{"formula": "3C-SiC", "case": "Zr substitutional on C (Zr_C), charge state +2, Zr relaxed off-center, resembling an interstitial–vacancy pair, free-carrier scattering neglected", "xc": "HSE06 (partly with r²SCAN force constants) + T-matrix and Boltzmann transport", "remark": "the same calculation in r2SCAN missed its lab check on dopants that give free carriers; the defect's scattering is probably a little low; may not be converged in the phonon mesh; from a small supercell, whose images affect the defect strongly", "300 K lattice thermal conductivity at a defect density of 1E17 cm-3 [W/m-K]": 536, "κL at room temperature with 1 × 10¹⁸ defects/cm³ [W/m-K]": 496, "lattice heat conductivity for 1 × 10¹⁹ defects per cubic centimeter at room temperature [W/m-K]": 349, "300 K lattice thermal conductivity at a defect density of 1E20 cm-3 [W/m-K]": 159}